Calculated properties

When an O_N center in c-BN (charge 0, spin 1/2, about Td symmetry, nucleus: B with 4 N at 1.56 to 1.57 Å, 2.56 Å from the atom with the most spin, mean of 12 alike) is calculated with HSE06 (remark: this charge is never the stable one; may not be the lowest state of this charge; not fully relaxed; the cell is far too small for this state; in a test radical the isotropic part was over 25% off the all-electron value), the isotropic ¹¹B hyperfine coupling a is 0.36 MHz and the axial ¹¹B hyperfine coupling b (A∥ = a + 2b) is 0.58 MHz.